Computed values

crystal	symmetry	theory	result
Hg$_2$Mo$_3$I$_8$	P$\bar{1}$	vdW-DF3-opt2	atomic volume 33.9 Å³ per atom
AgAu$_3$Sc$_4$O$_8$	P6$_3$/mmc	r²SCAN	heat of formation -2.46 eV atom⁻¹